We ran r2SCAN on Nb<sub>2</sub>Co<sub>3</sub>Ir in R-3m, rhombohedral and found that its density is 11.54 g/cm^3, its mean nearest-neighbour distance is 2.527 Å, its lattice constant a is 4.758 Å, its unit cell dimension c is 12.21 Å and its ⟨d<sub>NN</sub>⟩ (Nb site, 16-fold coordination) is 2.867 Å. We ran r2SCAN on Mo<sub>3</sub>Ru<sub>3</sub>Ga<sub>2</sub> in R3m, rhombohedral and found that its density is 10.51 g/cm^3, its mean nearest-neighbour distance is 2.626 Å, its lattice constant a is 4.337 Å, its unit cell dimension c is 21.25 Å and its mean first-shell distance ⟨R⟩ for the Mo site is 2.737 Å.